Calculated properties

With PBEsol, we obtain for the band of the antisymmetric Ge-H stretch of GeH3 bonded to Ge (2 modes per cell) at the reacting site after the step Ge2H6(g) → Ge2H5* + H* (at two bonded surface atoms (bare Si and bare Si)) on otherwise H-terminated Si(110) (1.3 nm² supercell) (remark: the product may have lower forms) a harmonic wavenumber (intensity-weighted mean) of 2095 cm-1.
Calculations on ring ligand loss from adsorbed Mo(cyclo[CCHCHCHCHCH])(C₆H₆) to give Mo(C₆H₆)* and cyclo[CCHCHCHCHCH]* on the Si termination of Mo₅Si₃(110) with harmonic transition-state theory on rev-vdW-DF2 (remark: this method missed its lab check on barriers) yield a log10 of the forward rate constant in s⁻¹ (200 °C) of 5.5, a log10 of the forward rate constant in s⁻¹ (300 °C) of 6.7, a log10 of the forward rate constant in s⁻¹ (400 °C) of 7.6 and a log10 of the backward rate constant in s⁻¹ (300 °C, per site at unit coverages) of 1.0.
Calculations on molybdenum-doped P6₃mc ZnO with 1.39% substitution on the zinc sublattice (5.9×10²⁰ dopant atoms/cm³) (neutral impurities periodically arranged on sites of 3m symmetry, undoped crystal's r2SCAN cell dimensions, no spin-orbit interaction) with r2SCAN (remark: not checked against measurements) yield a shift of the valence band edge on doping (aligned at the host's cores) of -0.011 eV, a spectral weight kept by the valence band edge of 90 %, a share of the valence band edge on Mo of 0.1 %, a spin splitting of the valence band edge (minority minus majority) of 0.002 eV, a shift of the conduction band edge on doping (aligned at the host's cores) of -0.029 eV and a spectral weight kept by the conduction band edge of 98 %.
Calculations on rutile TiO₂ codoped with 3 Sb_Ti and 1 Li_Ti per 16 f.u. (most stable configuration found, fully relaxed cell, C2 symmetry) with r2SCAN+rVV10 (remark: not checked against measurements; the rutile cell can't hold a distortion that may lower it) yield an effective coordination number of Sb of 6, a largest displacement of Sb from its ideal site of 0.05 Å, a mean bond length of Li of 2.059 Å, a shortest bond of Li of 2.058 Å, an effective coordination number of Li of 6 and a largest displacement of Li from its ideal site of 0.02 Å.
Calculations on the recoil ejection of MoH from the surface of H/Mo(110) at a coverage of 7.2 atoms/nm² (8.089 eV outward recoil normal to the surface applied to all of MoH including shared ligands, one trajectory, 10 Mo-Mo, 1 Mo-H, 2 H-Mo bonds to the surface, Mo 1.11 Å below the highest atom, A = 0.84 nm², T = 0 K, fragment tracked as kicked atoms plus retained ligands, lost pieces excluded) with r2SCAN molecular dynamics yield a kinetic energy of the departing fragment along the normal (at 145.93 fs) of 0.68 eV and a kinetic energy of the departing fragment along the normal (at 196.18 fs) of 0.37 eV.
Calculations on the F_O-Al_Si associate in disilicon dinitride oxide (Si₂N₂O) (Cmc2₁) (charge 0, atom: Al with 3 N at 1.79 to 1.80 Å and 1 F at 1.83 Å, part of the defect) with r2SCAN yield a Bader charge of Al (ground state) of 2.44 e.
With LDA on PBEsol geometries, we obtain for Co lattice sites left vacant at random in dicobalt silicide (Co₂Si) (Pnma) (18% of Co sites or 12.0 defects per 100 total sites, initial magnetic moments parallel) (remark: any ferromagnetism of this host is weak, and may not be real; a cell changed shape, which a film might not allow) a density of states at the Fermi level of 0.91 states/(eV atom).
With DD-r2SCAN + one-dimensional multiphonon theory with HSE06 coupling, we obtain for Mg on Ti's site in rutile TiO2 (P42/mnm) (net spin 1 μB at charge -1 and 0 μB at charge -2) (remark: one charge is never the lowest (negative U); depends on the cell's size; other routes probably dominate; such values missed their lab check badly, and real capture can be far faster) a direct multiphonon capture cross-section at 300 K (electron capture at charge -1) of 1.4e-23 cm².
With HSE06 on r2SCAN geometries, we obtain for an O atom (bonded to 1 Ga and 2 Zn; 3.07 Å from the defect) at interstitial H (charge +1; as a hydroxyl; nearest metals Zn at 2.4 Å, Zn at 2.4 Å, Zn at 2.4 Å, Zn at 2.6 Å and In at 2.7 Å) in a-In–Ga–Zn–O with cation ratio In:Ga:Zn = 1:1:4 (remark: such values missed their lab check; a learned potential made the glass; includes a lasting rearrangement of the glass) a quadrupole coupling C_Q of ¹⁷O of 5.10 MHz.
With r2SCAN ΔSCF, we obtain for a hydroxyl's O at interstitial H (charge -1; with two electrons trapped on metals) in amorphous Ga-Zn oxide (Ga:Zn = 1:2) (remark: a learned potential made the glass; without the cell's charged background, about 0.2 eV higher per unit of positive charge; some sites may ionize in a larger cell; some sites aren't minima in HSE06; most sites include a lasting rearrangement of the glass; most sites are probably less stable than at charge +1) a core-level O 1s binding-energy shift (relative to its element's mean in the defect-free film, mean over 32 sites) of 1.02 eV, a core-level O 1s binding-energy shift (relative to its element's mean in the defect-free film, lowest of 32 sites) of 0.02 eV, a core-level O 1s binding-energy shift (relative to its element's mean in the defect-free film, highest of 32 sites) of 2.36 eV, a core-level O 1s binding-energy shift (relative to its element's mean in the defect-free film, mean over the 3 sites where it's bonded to 2 Ga) of 1.28 eV, a core-level O 1s binding-energy shift (relative to its element's mean in the defect-free film, mean over the 5 sites where it's bonded to 1 Ga and 1 Zn) of 1.22 eV and a core-level O 1s binding-energy shift (relative to its element's mean in the defect-free film, mean over the 10 sites where it's bonded to 1 Ga and 2 Zn) of 1.22 eV.
Calculations on the Hᵢ-Y_Zr associate in ordered Hf₀.₅Zr₀.₅O₂ (Pc) (polar orthorhombic phase, Hf and Zr in alternate (001) planes, charge +1, spin 1/2, about C1 symmetry, nucleus: Hf with 7 O at 2.05 to 2.22 Å, 2.15 Å from the atom with the most spin) with r2SCAN on HSE06 geometries (remark: a lower, rearranged state exists) yield a net spin on the atom (in its Voronoi cell) of -0.017 electrons.
With LDA, we obtain for α-In₂Se₃-type monolayer Al₂SSe₂ (S-Al-Se-Al-Se, bottom to top) (ref. polar phase with the 4-coordinated metal on the bottom, AbCaB stacking with both metals 6-coordinated and the central anion centred, fully relaxed lattice) (remark: not checked against measurements) an energy relative to the polar form of 3.70 meV per 5-atom cell.
With r2SCAN+rVV10//rev-vdW-DF2, we obtain for OH on Al/Rh-terminated RhAl(110) with 8.9 preadsorbed O atoms/nm² (1.01 nm² surface supercell) (remark: the same calculation in rev-vdW-DF2 missed its lab check on clean surfaces; the surface itself rearranges; may include a further rebuilding of the surface) a formation energy (against H2O(g) and H2(g)) of -1.28 eV and a change in adsorption energy from the clean surface (positive if weaker) of -0.52 eV.
With rev-vdW-DF2, we obtain for a bilayer of HfSSe (S-Hf-Se from the bottom) on HfSSe (Se-Hf-S from the bottom) in AcB AcB stacking (stacking written from the bottom layer up, anion sites capitalized) (remark: not checked against measurements) an interlayer shear mode of rigid layers of 15.2 cm-1 and an interlayer breathing mode of rigid layers of 30.2 cm-1.
Calculations on the Ti_Hf-Al_Si associate in hafnon (hafnium orthosilicate) (ground-state structure at each charge state q) with r2SCAN (remark: the supercell may bias an open shell's anisotropy; not checked against measurements) yield a slope of the formation energy with tensile biaxial strain in the (001) plane (charge +1, Fermi level at the valence band top) of 108 meV/%, a slope of the formation energy with tensile strain under uniaxial stress along [100] (charge +1, Fermi level at the valence band top, minimum over orientations) of 40 meV/% and a slope of the formation energy with tensile strain under uniaxial stress along [100] (charge +1, Fermi level at the valence band top, maximum over orientations) of 62 meV/%.
Calculations on Sn diffusion along the Σ11 (113)[1-10] symmetric tilt grain boundary in fcc Rh with r2SCAN (remark: this method missed its lab check) yield an activation energy including any defect formation (along [1-10]) of 2.32 eV, an activation energy including any defect formation (along [33-2]) of 3.10 eV, an activation energy in the easiest direction minus the bulk's of -1.10 eV and an activation energy in the easiest direction minus the bulk's, plus the segregation energy of -1.39 eV.
With r2SCAN, we obtain for BZO (BaZrO₃) (Pm3̄m) (cubic perovskite, [111] uniaxial-stress tensile loading, transverse and shear stresses relaxed) (remark: past the first instability in r2SCAN) a volume change (at 52.5% tensile strain) of 31.5 %, a volume change (at 55% tensile strain) of 33.3 % and a volume change (at 57.5% tensile strain) of 34.9 %.
With r2SCAN+rVV10, we obtain for interstitial oxygen near the interface between amorphous HfO₂ and monolayer WSe₂ (6.8 Å into the amorphous HfO2 from interface 2, bonded to 2 Hf + 1 O at charge 0, bonded to 3 Hf at charge -2, Fermi level at the VBM of monolayer WSe2, against O2 molecules) (remark: one site in one model; its depth differs with its charge; not checked against measurements) a formation energy (charge -2) of -0.56 eV.
Calculations on the Zn_Al-Ge_Al associate in sapphire (aluminium oxide) (charge -1, spin 1/2, about C3 symmetry, nucleus: O with 3 Al at 1.82 to 1.93 Å and 1 Ge at 2.07 Å, 2.07 Å from the atom with the most spin, mean of 3 alike) with HSE06 (remark: this charge is never the stable one) yield an isotropic ¹⁷O hyperfine coupling a of -131 MHz, an axial ¹⁷O hyperfine coupling b (A∥ = a + 2b) of -18.8 MHz, a quadrupole coupling eQVzz/h of ¹⁷O of 2.42 MHz, a field-gradient asymmetry η of 0.46, a net spin on the atom (in its Voronoi cell) of 0.117 electrons and a net s spin on the atom (in its PAW sphere) of 0.015 electrons.
With HISS, we obtain for Alᵢ in wurtzite aluminium nitride (P6₃mc) (net magnetization 1 μB (q = 0), 0 μB (q = -1), metastable geometry for q = -1) (remark: such values missed their lab check) a relaxation energy (charge 0, from the geometry of charge -1) of 0.92 eV, a Huang Rhys factor (charge 0, from the geometry of charge -1) of 18, an effective phonon energy (charge 0, along the 0/-1 configuration coordinate) of 45 meV, a relaxation energy (charge -1, from the geometry of charge 0) of 0.82 eV, a Huang Rhys factor (charge -1, from the geometry of charge 0) of 16 and an effective phonon energy (charge -1, along the 0/-1 configuration coordinate) of 44 meV.
Calculations on a C atom (in C5H7O2; bonded to 3 H and C; one of 2 alike) of reacted acetylacetone (enol) (split into C5H7O2 (on In) and H (on O)) on hydroxylated (111) surface of bixbyite-type In₂O₃ with a bridging OH coverage of 3.4 nm⁻² (surface coverage 0.56 nm⁻²) with HSE06 ΔSCF on r2SCAN+rVV10 geometries (remark: not checked against measurements; other products may be lower) yield a core-level C 1s binding-energy shift (relative to C bonded to 3 H and C in gaseous Hacac, a mean over 2 such atoms) of -1.64 eV.
Calculations on a surface Zr atom (bonded to 6 O, and to O of the adsorbate; 1.1 Å below the adsorbate-free surface's top heavy atom) beside the adsorbed product of the step O-Hf(NMe2)3* + H2O → O-Hf(NMe2)2(OH)* + HNMe2 (earlier: Hf(NMe2)4 binds at O-H and loses NMe2 as HNMe2) on hydroxylated monoclinic ZrO2(001), with 7.5 bridging OH per nm² (coverage 0.93 per nm²) with PBEsol ΔSCF on r2SCAN+rVV10 geometries (remark: its lab check passed, but had no case like this; its calibration, in a metal, may not carry over; the product may have lower forms; less sure for a transition metal in a compound) yield a core-level Zr 3d5/2 binding energy (from the vacuum level of the adsorbate-free surface, calibrated to one measured line) of 186.18 eV.
With G0W0@ωB97X-D3(BJ)//ωB97X-D3(BJ), we obtain for gaseous MoO2I (name: iododioxomolybdenum) (remark: not checked against measurements) a binding energy of occupied level 7 (counted from the highest, with levels of like energy grouped) of 13.3 eV, a binding energy of occupied level 8 (counted from the highest, with levels of like energy grouped) of 13.7 eV, a binding energy of occupied level 9 (counted from the highest, with levels of like energy grouped) of 14.1 eV, a binding energy of occupied level 10 (counted from the highest, with levels of like energy grouped) of 14.6 eV, a binding energy of occupied level 11 (counted from the highest, with levels of like energy grouped) of 14.9 eV and a binding energy of occupied level 12 (counted from the highest, with levels of like energy grouped) of 21.4 eV.
Calculations on H elimination from cyclo[CH₂CH₂CH₂CHCH]* to cyclo[CH₂CH₂CHCHCH]* + H* on HfSi(210) with Si termination (axes b < c < a) with r2SCAN+rVV10//rev-vdW-DF2 (remark: not checked against measurements) yield a reaction energy (each species adsorbed separately) of 0.53 eV.
Calculations on an O atom (bonded to 1 In and 2 Ga at 1.82 to 2.13 Å) (the highest in coupling of 3 such) in amorphous In-Ga mixed oxide with a molar In-to-Ga ratio of 1:5 (pristine, quenched model 8) with r2SCAN (remark: such values missed their lab check; a learned potential made the glass) yield a quadrupole coupling C_Q of ¹⁷O of 6.44 MHz and a field-gradient asymmetry η of 0.05.
With RPBE//r2SCAN+rVV10, we obtain for the reaction O-Mg(C5H5)* + N2H4 → O-Mg(NHNH2)* + CpH (co-reactant's ligand exchange; following O-H* + MgCp2 → O-Mg(C5H5)* + CpH; the grafted Mg is bonded to one O and one OH of the surface) on hydroxylated α-cristobalite SiO₂(101) (single silanols, 4.9 OH/nm²) (1.63 nm² surface cell) (remark: r2SCAN+rVV10 missed its lab check on barriers; a lower path may exist; other bonds change too) a reverse barrier (from the adsorbed products) of 0.47 eV and an overall barrier (largest rise from any state to a later one, desorption included) of 0.78 eV.
Calculations on interstitial O in amorphous In-Zn oxide (In:Zn = 2:1) (at a site where it rests at charge 0 as a peroxide ion, with O bonded to In at 2.16 Å, In at 2.36 Å, In at 2.43 Å, In at 2.57 Å, and O bonded to In at 2.20 Å, In at 2.31 Å) with HSE06 (relaxed in HSE06) (remark: a learned potential made the glass; not checked against measurements, and a related check on crystals missed; the RPA puts such levels lower in energy; one site in one model; includes a lasting rearrangement of the glass) yield a transition level below conduction band (0/-2) of 0.62 eV.
With PBEsol ΔSCF on r2SCAN+rVV10 geometries, we obtain for a surface Co atom (bonded to 9 Co, and to P of the adsorbate; 0.1 Å above the adsorbate-free surface's top heavy atom) beside intact adsorbed PH3 on bare (0001)-oriented cobalt surface (surface coverage 1.19 nm⁻²) (remark: its lab check passed, but had no case like this; its calibration, in a metal, may not carry over; at best metastable, as a reacted form is lower; about the mean of a spin-split line) a core-level Co 2p3/2 binding energy (from the Fermi level, calibrated to one measured line) of 778.30 eV.
Calculations on an O atom (bonded to 1 Ga and 2 Zn; 2.87 Å from the defect) at an O vacancy (charge 0; the missing O was bonded to 1 Ga and 3 Zn; nearest metals Zn at 1.5 Å, Zn at 1.6 Å, Zn at 1.6 Å, Ga at 2.6 Å and Zn at 3.2 Å) in amorphous Ga-Zn oxide (Ga:Zn = 1:5) with r2SCAN (remark: not checked against measurements; a learned potential made the glass; with the core hole its sign may differ) yield an initial-state O 1s binding-energy shift (relative to its element's mean in the defect-free film) of -0.34 eV and an initial-state O 1s binding-energy shift (relative to the same atom without the defect) of -0.10 eV.
With HSE06, we obtain for La on Zr's site next to N on O's site in ZrSiO4 (I41/amd) (charge 0, spin 1, about Cs symmetry, nucleus: La with 7 O at 2.30 to 2.47 Å and 1 N at 2.67 Å, part of the defect, 2.67 Å from the atom with the most spin) (remark: the ground state is unsure; the isotropic part lacks core polarization) a principal ¹³⁹La hyperfine value (smallest in size) of -2.70 MHz, a principal ¹³⁹La hyperfine value (middle in size) of -2.84 MHz and a principal ¹³⁹La hyperfine value (largest in size) of 51.1 MHz.
Calculations on atomic F adsorbed on Si-terminated tetragonal WSi₂(112) precovered with 12.1 F per nm² (1.24 nm² surface supercell) with rev-vdW-DF2 (remark: the surface itself rearranges; the layer has a lower arrangement that the search missed; the search may have missed a lower arrangement of the layer; may include a further rebuilding of the surface) yield a shortest bond from adsorbate F to surface Si of 1.60 Å.
With ωB97M-V/SMD//B3LYP-D4, we obtain for the first transition state in the aqueous cleavage of the Si-Si bond of SiH(OH)-SiH2 in the ring SiH(OH)(SiH2)5 (a cluster model of amorphous silicon) by OH⁻ (3 further explicit waters, etchant at 1 mol/L, associative path; at this point: Si-O forms) a Si-Si Wiberg bond order (bond to the leaving group) of 0.95, an intrinsic atomic orbital charge on the central Si of 0.74 e, an intrinsic atomic orbital charge on the leaving Si of 0.18 e and a Si-O Wiberg bond order (forming bond) of 0.17.